Task: estimate the r²SCAN+rVV10 result for tetragonal ZrAl3(101) on cubic InAs(110).
Answer: shortest distance across 2.41 Å and interface dipole 0.07 eV

Task: estimate the r2SCAN result for AlN(000-1) contacted by CrB.
Answer: interface energy 3.60 J/m²

Task: estimate the HSE06 + spin-orbit coupling result for In0.625Al0.375P/Al0.6875Ga0.3125As0.5625P0.4375 on GaAs(001).
Answer: electron barrier from the first layer into the second -0.181 eV, hole barrier from the first layer into the second -0.116 eV, calculated first layer's gap 2.185 eV and calculated second layer's gap 1.888 eV

Q: What does r²SCAN+rVV10 give for hexagonal TaB2(10-11) on TiO2(100) [P4_2/mnm]?
A: The shortest distance across is 1.47 Å and the interface dipole is -0.93 eV.

Task: estimate the HSE06 result for Sb in place of Si at the interface of SiO2 on Si(001), abrupt model (1.69×10¹⁴ per cm²) (remark: a nearly equal site gives another shift; includes band bending; an idealized interface; this method failed its lab check).
Answer: potential step from the dopant (rise of SiO2's bands against Si's) -0.58 eV

Q: What does r²SCAN+rVV10 give for hexagonal TaB2(10-12) on tetragonal CdGeAs2(101) (remark: this method failed a lab check: work of separation)?
A: The work of separation is 2.32 J/m².

Task: estimate the r²SCAN+rVV10 result for cubic CoAl(110) on WC-type ZrTe(10-10).
Answer: work of separation 1.39 J/m², shortest distance across 2.46 Å and contact potential 0.41 eV

Q: What does r²SCAN+rVV10 give for columbite MgNb2O6(010) on orthorhombic GdAlO3(100)?
A: The work of separation is 1.80 J/m², the shortest distance across is 1.93 Å and the interface dipole is 0.79 eV.

Q: What does r²SCAN+rVV10 with HSE06 band edges give for the orthorhombic BaZnOS(001)/hexagonal SrAgP(0001) interface?
A: The valence offset (film less substrate) is -2.59 eV and the conduction offset (film less substrate) is -0.15 eV.

Task: estimate the r2SCAN result for the a-HfO2–crystalline W3Ti interface, interfacial oxygen 4.5 nm⁻² (remark: a learned potential made the glass).
Answer: work function of the parted electrode 5.238 eV and unrelaxed work of separation 3.468 J/m²

Q: What does r²SCAN+rVV10 give for Mo(110) on a Ti-ended tetragonal perovskite-structured PbTiO3(100) substrate?
A: The spacing is 1.71 Å.

Q: What does r²SCAN+rVV10 with HSE06 band edges give for the tetragonal LaOBr(001)/trigonal TiS2(0001) interface?
A: The valence offset (film less substrate) is -1.52 eV and the conduction offset (film less substrate) is 2.89 eV.

Q: What does r²SCAN+rVV10 give for orthorhombic TiSi(001) on monoclinic LaTaO4(011) (remark: this method failed a lab check: work of separation)?
A: The work of separation is 1.31 J/m².

Task: estimate the r2SCAN result for O in place of As at the interface of NiAl(001) on GaAs(001) (1.56×10¹⁴ per cm²) (remark: an idealized interface; this method failed its lab check on Si and Ge).
Answer: energy relative to the main interface site (in place of As, in the interior of GaAs) 2.03 eV, energy relative to the main interface site (in place of As, in the seventh atomic layer of GaAs) 1.97 eV, energy relative to the main interface site (in place of As, in the third atomic layer of GaAs) 0.91 eV and energy relative to the main interface site (in place of As, in the first atomic layer of GaAs) 0.00 eV

Task: estimate the r2SCAN result for HfY on amorphous Al2O3 (remark: a learned potential made the glass).
Answer: work function of the parted electrode 2.894 eV and unrelaxed work of separation 3.642 J/m²

Q: What does r2SCAN give for InGaP2(110) contacted by ScGa?
A: The interface energy is -0.50 J/m².

Q: What does r²SCAN+rVV10 give for hexagonal Zr(0001) on tetragonal BiOCl(001)?
A: The shortest distance across is 2.61 Å and the interface dipole is -2.01 eV.

Task: estimate the r²SCAN+rVV10 result for hcp Os(10-11) on HfO2(010) [Pbca] (remark: this method failed a lab check: work of separation).
Answer: work of separation 2.40 J/m²

Task: estimate the HSE06 + spin-orbit coupling result for the interface of InAs with InAlAs (In fraction 0.25) (substrate: InP(001)).
Answer: electron barrier from the first layer into the second 0.980 eV, hole barrier from the first layer into the second 0.455 eV, calculated first layer's gap 0.319 eV and calculated second layer's gap 1.753 eV

Q: What does a dielectric-dependent hybrid + spin-orbit coupling give for NaTaO3/SrSnO3 on GdScO3(001)?
A: The hole barrier from the first layer into the second is 0.477 eV, the calculated first layer's gap is 4.162 eV and the calculated second layer's gap is 4.499 eV.

Task: estimate the r²SCAN+rVV10 with HSE06 band edges result for Ir(111) on an Al2O3(0001) (corundum type) substrate.
Answer: electron barrier 6.07 eV

Task: estimate the r²SCAN+rVV10 with HSE06 band edges result for Pn-3m Ag2O(100) on P-3m1 Sm2O2S(0001) (remark: 4f levels left out).
Answer: valence offset (film less substrate) -0.09 eV and conduction offset (film less substrate) -2.99 eV

Q: What does r²SCAN with HSE06 band edges give for the a-Al2O3–crystalline CdTi interface, interfacial oxygen 2 nm⁻² (remark: a learned potential made the glass; doubtful)?
A: The hole barrier is 4.511 eV.

Q: What does r²SCAN+rVV10 give for orthorhombic TiGe2(001) on β-Zr2N2S(0001) (remark: this method failed a lab check: work of separation)?
A: The work of separation is 1.42 J/m².